Computed values

| Formula | Symmetry | Case | Method | VBM depth below vacuum [eV] |
|---|---|---|---|---|
| Cs2Po5 (001) | C2/m, No. 12 | 10.6 Å film | HSEsol | 3.55 |
| In3AsS3 (010) | Cm, No. 8 | 10.1 Å film | DFT-LDA | 5.78 |
| CdI2 | R-3m, No. 166 | 2D sheet, 1 layer | HSE06+D3 | 7.00 |
| Sr2OPo (001) | P4/nmm, No. 129 | 9.5 Å film | r2SCAN meta-GGA | 4.47 |
| YI3 | - | 2D sheet | GGA-PBEsol | 6.49 |
| Sr2ScBiO6 (11-20) | R-3, No. 148 | 5.8 Å film | vdW-DF | 5.23 |
| ordered Cd0.2Hg0.4Zn0.4Se (11-20) | R3m, No. 160 | 6.3 Å film | r2SCAN meta-GGA | 5.77 |
| Hf2TiS4Se2 | C2/m, No. 12 | 2D sheet, 1 layer | rev-vdW-DF2 | 5.87 |